ZrO2:Lu (Pca2₁, 6.25% cation-site substitution, 1.56% of O sites vacant for charge balance), (001) film, 0% biaxial strain, Zr30Lu2O63 SQS cell, single domain, axis 1 = long axis, axis 3 ∥ P (fluorite reference); LDA (remark: not checked against measurements); 33 component of the piezoelectric stress tensor e -1.56 C m⁻²; 31 component of the piezoelectric stress tensor e -0.78 C m⁻²; 32 component of the piezoelectric stress tensor e -1.55 C m⁻²; 15 component of the piezoelectric stress tensor e -0.10 C m⁻²; 24 component of the piezoelectric stress tensor e 0.77 C m⁻²
monoclinic gallium oxide, substitutional N impurity at the O site complexed with a substitutional C impurity at the O site (N_O–C_O), charge 0, spin 1/2, on the O site with 3 Ga at a mean 1.87 Å and the O site with 3 Ga at a mean 1.87 Å, about Cs symmetry, nucleus: Ga with 5 O at 1.95 to 2.21 Å and 1 C at 2.01 Å, 2.01 Å from the atom with the most spin; r²SCAN on HSE06 geometries (remark: this charge is never the stable one); ⁶⁹Ga quadrupolar coupling constant C_Q -42.2 MHz; spin density integrated over the atom's Voronoi cell -0.005 electrons
reaction cyclo[CH(SiH2)CHCHCHCH]* → (Cp)* + SiH2* on Sc/Si-terminated ScSi(010) (axes c < a < b); rev-vdW-DF2; d_TS(Si-C), breaking bond 2.52 Å; TS imaginary mode frequency with a frozen slab (absolute value) 180 cm^-1; Q_ads^TS (Bader, net) -1.00 e; zero-point energy contribution to the forward activation barrier -0.03 eV
substitutional O at the N site in an amorphous SiO2 stack between TiN(001) electrodes with 1.7 extra O/nm², within the electrode, d = 4.2 Å from interface 2, site with 6 Ti bonds, 8.6×10¹³ cm^-2; r²SCAN (remark: one site in one model; not checked against measurements); ΔE_f at the gate-electrode Fermi level, O2 and N2 molecules as references -1.54 eV
SiBr2I(ads) → SiBr2(ads) + I(ads) on TiSi(210) (Si termination, b < c < a setting); harmonic transition-state theory on RPBE//rev-vdW-DF2 (remark: no saddle, as the path falls straight to the products); log10(k_1/s⁻¹), forward step, T = 200 °C 12.1; log10(k_1/s⁻¹), forward step, T = 300 °C 12.3; log10(k_1/s⁻¹), forward step, T = 400 °C 12.4; log10 k_b (s⁻¹ per site, unit coverages) at 300 °C 12.2
(Be, Sn)-codoped w-GaN with Be on 25% and Sn on 25% of cation sites, zero stress, one Ga24Be12Sn12N48 special quasirandom structure (SQS), single-domain; HSE06 (remark: the same calculation in r2SCAN+rVV10 missed its lab check); d33 4.3 pm/V; d31 -2.0 pm/V; d15 -2.3 pm/V; effective d33,f of a film clamped by its substrate, along c 3.19 pm/V
amorphous ternary oxide containing indium and zinc in a mole ratio of 2 to 1, In atom (neighbours O at 2.05, 2.13, 2.14 and 2.17 Å; H at 1.85 and 2.41 Å; nearest metal Zn at 3.17 Å; 1.85 Å from the defect) at an O vacancy holding two H (charge +1; as two H on metals; the missing O was bonded to 3 In and 1 Zn; nearest metals In at 2.2 Å, In at 2.2 Å, In at 2.5 Å, Zn at 2.6 Å and In at 3.3 Å); r²SCAN (remark: a learned potential made the glass; the structure isn't a minimum in HSE06; this method's Ga and In couplings were 30 to 70% too small in two measured radicals; the isotropic part lacks core polarization; this form is never the stable one in HSE06); isotropic hyperfine interaction with the indium-115 nucleus -104 MHz; ¹¹⁵In hyperfine interaction along the principal axis of weakest coupling -100 MHz; intermediate-magnitude principal value of the ¹¹⁵In hyperfine tensor -105 MHz; largest-magnitude principal value of the ¹¹⁵In hyperfine tensor -107 MHz
polar orthorhombic ZrO2 (space group 29) with a cation-site Ti fraction of 6.25%, film orientation (111), biaxial strain -1%, one Zr30Ti2O64 SQS, switching path: uniform, via Pbcm, oxygen through the cation planes; r²SCAN (remark: the same calculation in r2SCAN+rVV10 missed its lab check; real films switch at far lower fields); intrinsic E_c from the steepest slope of the path (forward) 13.3 MV/cm; intrinsic switching field from the maximum slope of the energy path, backward 13.3 MV/cm
bare TiN(100), reaction Mo(cht)(CO)3 → C10H7MoO3* + H* (by C-H scission, on the surface's metal atoms; Mo(cht)(CO)3 = tricarbonyl(cycloheptatriene)molybdenum) at a full inhibitor layer of butanal (bound by butanal → C4H7O* + ½ H2; 5.6 per nm²), 1.78 nm² cell; optB88-vdW//r²SCAN+rVV10 (remark: not checked against measurements; a higher saddle may lie on the way); TS energy relative to separated reactants 3.12 eV; shift of the transition-state energy by the inhibitor, inhibited less uninhibited surface, each at its best site 3.58 eV
the gas-phase dissociative electron attachment e⁻ + AlMe3(AsH3) → AlMe2(AsH3) + CH3⁻; CCSD(T)//ωB97X-D3(BJ) (remark: not checked against measurements); thermodynamic threshold energy at 0 K 3.51 eV
(-111) twin plane in monoclinic HfO2; PBEsol (remark: not checked against measurements); W_sep 1.47 J/m²
the reaction Ir(Cp)* + O* → Ir* + cyclo[CH(O)CHCHCHCH]* on Ir(211); rev-vdW-DF2 (remark: this method missed its lab check; the saddle is only one stage's, and another may be higher; a much lower path may exist; DFT didn't follow the whole path); transition-state energy relative to the separately adsorbed reactants 2.26 eV
the reaction Ni(Me-amd)* → Ni(CH3NC(CH3)NCH2)* + H* on Ni-terminated δ-Ni2Si(100) (axes b < a < c), Me-amd: N,N'-dimethylacetamidinate; rev-vdW-DF2 (remark: the barrier may be too low, as DFT didn't follow the whole path); d_TS(C-H), breaking bond 1.53 Å; TS imaginary mode frequency with a frozen slab (absolute value) 927 cm^-1; Q_ads^TS (Bader, net) -0.33 e; zero-point energy contribution to the forward activation barrier -0.16 eV
quartz-type germanium dioxide, interstitial Li atom (Li_i); HSE06 (remark: a lower state may be missing; a further charge may be stable; this method missed its lab check); q_max (stable charge states) 1 e; minimum stable charge q_min 0.00 e
one O atom filling a monovacancy 3.6 Å beneath the Cu(100) surface, structural relaxation displaces oxygen from the site; r²SCAN+rVV10 on rescaled rev-vdW-DF2 geometries (remark: the same calculation in rev-vdW-DF2 missed its lab check on pure metals); formation energy of substitutional O on the Cu site relative to H2O(g) − H2(g) and Cu(s) 2.73 eV; solute segregation energy (zero at the corresponding site 5.4 Å deep, negative where this site is more stable) 0.06 eV
gas-phase ligand exchange RuCp2 + Al(CH3)3 → Ru(CH3)Cp + Al(CH3)2Cp; ωB97X-D3(BJ); entropy of reaction at 298 K and 1 bar 53.4 J/(mol K); ΔZPVE from reactants to products -5.1 kJ/mol
pristine Si0.5Ge0.5(100) in the p(2×2) asymmetric-dimer configuration, one impact of a neutral 25 eV Ar atom, incident along the normal, aimed at a point 0.1 Å from the highest atom, which is Ge, on a line that passes 0.09 Å from Ge at the top and 1.84 Å from Ge 1.7 Å below the top, slab at 0 K; r²SCAN molecular dynamics (remark: one trajectory, not a mean); maximum penetration depth of Ar below the topmost surface atom (negative if above it) -1.27 Å; r_min(projectile–Ge) over the trajectory 1.49 Å; r_min(projectile–Si) over the trajectory 3.22 Å; max. recoil KE of any Si slab atom 5.61 eV; max. recoil KE of any Ge slab atom 20.69 eV
α-cristobalite SiO2(101) with 4.9 Q3 silanols (single Si-OH) per nm², reaction O-H* + SiMe3(NEt2) → O-SiMe2(NEt2)* + CH4 (first ligand exchange), slab model with a 1.63 nm² lateral cell; r²SCAN+rVV10; R(H-C) in the transition-state geometry, new bond 1.13 Å; R(Si-O) in the transition-state geometry, new bond 2.96 Å; R(O-H) in the transition-state geometry, bond broken 1.85 Å; R(Si-C) in the transition-state geometry, bond broken 2.49 Å; lower bound on the imaginary frequency of the transition state 56 cm^-1
gas-phase dissociative electron attachment e⁻ + CoMe(CO)2 → CoMe(CO)⁻ + CO; PBE0-D3(BJ)//ωB97X-D3(BJ) (remark: not checked against measurements); thermodynamic threshold energy at 0 K -0.12 eV
(2×1) Si(100) with Cl on every dimer atom, one each, etch step (*Ge)2SiCl2 + Cl2(g) → (*Ge)SiCl3 + *GeCl (Cl2 breaking the Si-Ge back bond; once the site has reacted with 1 Cl2; Ge in place of three of the site's Si neighbours), periodic surface cell, 1.18 nm² in area; r²SCAN+rVV10 (remark: this method missed its lab check on barriers; a lower path may exist; includes the strain of a crowded layer); intrinsic activation energy (relative to the adsorbed reactant) 0.62 eV; TS energy relative to separated reactants 0.39 eV; activation energy of the reverse reaction 2.93 eV; effective barrier, defined as the largest rise from any state to a later state 0.62 eV
C2H2* → CHC* + H* on Ru(10-11); harmonic transition-state theory on optB88-vdW//rev-vdW-DF2 (remark: the same calculation in rev-vdW-DF2 missed its lab check on barriers); log10(k_1/s⁻¹), forward step, T = 200 °C 8.3; log10(k_1/s⁻¹), forward step, T = 300 °C 9.2; log10(k_1/s⁻¹), forward step, T = 400 °C 9.8; log10 k_b (s⁻¹ per site, unit coverages) at 300 °C 6.3; log10 γ at 300 °C, γ = reaction probability per gas-surface collision 0.0
complex formation in water (C6H8O7 + [Ge(OH)6]²⁻ → [Ge(C6H4O7)(OH)2(H2O)]²⁻ + 3 H2O), ligand, in any protonation state: citrate; r²SCAN-D4/SMD//B3LYP-D4 with 12 explicit outer waters (remark: not checked against measurements, and ωB97M-V/SMD's mean absolute error on binding constants is 1.8 log units); log_10 K (25 °C) 14.0
clean W(110) surface, reaction HfCp(OMe)3 → C8H13HfO3* + H* (by C-H scission; HfCp(OMe)3 = (cyclopentadienyl)trimethoxohafnium) at a full inhibitor layer of bis(dimethylamino)dimethylsilane (bound by SiMe2(NMe2)2 → SiC4H12N* + C2H6N*; 1.3 per nm²), 10 Pa gas pressure, 1.48 nm² cell; transition-state theory on optB88-vdW//r²SCAN+rVV10 (remark: not checked against measurements; with estimated vibrations); Arrhenius activation energy of the surface reaction starting from the adsorbed state at 250 °C 1.21 eV; decadic logarithm of the rate coefficient in s⁻¹ for reaction out of the adsorbed state at 250 °C -4.6; common logarithm of the rate coefficient for the reverse process (per second) at 250 °C 6.5; log10 of the reaction probability per surface collision at 250 °C -16.4
W substituting for one Ru atom at a depth of 2.2 Å in Ru/Si-terminated RuSi(110) (CsCl structure); rev-vdW-DF2; signed vertical distance of W above the clean slab's top atoms -2.21 Å; off-center displacement of W 0.01 Å; minimum W–Si interatomic distance 2.50 Å; minimum W–Ru interatomic distance 2.95 Å; Bader effective charge of W 0.02 e; max. host atom displacement 0.07 Å
cubic diamond (carbon), Pd on a lattice site (Pd_C), 1 × 10²⁰ cm⁻³ defects in the +1 charge state, 1 unpaired electron each, excluding scattering by free carriers; PBEsol (partly with r²SCAN force constants) + T-matrix and Boltzmann transport (remark: the same calculation in r2SCAN missed its lab check on dopants that give free carriers; leaves out scattering by the defect's spin or reorientation; rough, as its spin state depends on the k-points); average phonon-defect scattering rate at 4 THz due to the mass difference only 4.8 ns⁻¹; average phonon-defect scattering rate at 6 THz due to the mass difference only 74 ns⁻¹; average phonon-defect scattering rate at 8 THz due to the mass difference only 850 ns⁻¹; average phonon-defect scattering rate at 12 THz due to the mass difference only 110 ns⁻¹; average phonon-defect scattering rate at 16 THz due to the mass difference only 61 ns⁻¹; average phonon-defect scattering rate at 24 THz due to the mass difference only 80 ns⁻¹
Nb4F20(s) → Nb4F20(g), molecular crystal in the C2/m structure, primitive cell of 1 formula unit; r²SCAN+rVV10//rev-vdW-DF2 (remark: the same calculation in rev-vdW-DF2 missed its lab check on differences between like compounds); ΔE_sub (static, no vibrations) 165.6 kJ/mol; ΔH_subl at T = 298 K 161.0 kJ/mol
the reaction Ta(C2H5)(CH3)3Cl* + H* → Ta(CH3)3Cl* + C2H6* on Al-terminated Al3Ta(110); r²SCAN+rVV10//rev-vdW-DF2 (remark: the same calculation in rev-vdW-DF2 missed its lab check; a lower minimum lies just before the saddle; only an estimate, as no saddle converged); transition-state energy relative to the separately adsorbed reactants 0.53 eV
gas-phase reaction SiH2I2 + HF → SiHFI2 + H2; transition-state theory on ωB97M-V//PBE0-D3(BJ) (remark: not checked against measurements; the barrier from the reactants' complex may be much higher); log10 of the pseudo-first-order rate constant in s⁻¹ at 100 Pa of co-reactant and 200 °C -11.0; log10 of the pseudo-first-order rate constant in s⁻¹ at 100 Pa of co-reactant and 300 °C -8.5; log10 of the pseudo-first-order rate constant in s⁻¹ at 100 Pa of co-reactant and 400 °C -6.7
bare Pt(111), one impact of a neutral 14.3 eV Xe atom, incident at 45° from the normal, on a line that passes 0.89 Å from Pt at the top and 1.11 Å from Pt at the top, slab at 0 K, at the moment of the greatest force on the projectile; PBEsol on r²SCAN geometries (remark: not checked against measurements; one trajectory, not a mean); P.E. w.r.t. the resting slab and a non-interacting projectile 6.18 eV
the gas-phase dissociative electron attachment e⁻ + SeH(CF3) → Se(CF3) + H⁻; r²SCAN-D4//ωB97X-D3(BJ) (remark: not checked against measurements); thermodynamic threshold energy at 0 K 2.58 eV
O2 adsorbed on Si-terminated ZrSi2(021) (axes c < a < b); rev-vdW-DF2 (remark: this method missed its lab check; some starts fell apart, so it may be short-lived); E_ads (negative if bound) -2.91 eV; formation energy w.r.t. H2O(g) + H2(g) 1.94 eV
clean NiAl(110) surface, F atom (bonded to Al of the surface; one of 2 alike) of reacted SF6 (split into F3S (on Ni) and 3 × F (on Al)), surface coverage 1.08 nm⁻²; r²SCAN ΔSCF on r²SCAN+rVV10 geometries (remark: its lab check passed, but had no case like this; other products may be lower); fluorine 1s electron binding energy below the Fermi level after calibration against a single experimental peak 683.47 eV